Q: What does r2SCAN+rVV10 give for 180° domain wall on (100) in ferroelectric orthorhombic Pca2_1 ZrO2 with Si substituted for Zr at the wall (with the tetragonal pattern reversed and the polar layers in register, charge 0, defect at (0, 0, 0) of the non-polar parent's cell, one defect per 51 Å² of wall)?
A: The shortest bond length of Si at its most favourable position at the domain wall is 1.64 Å, the AIM charge of Si (Bader partitioning) at its optimal site at the domain wall is 3.27 e, the minimum Si bond length in the lower-energy domain is 1.67 Å and the Bader charge on Si in the energetically favored domain is 3.30 e.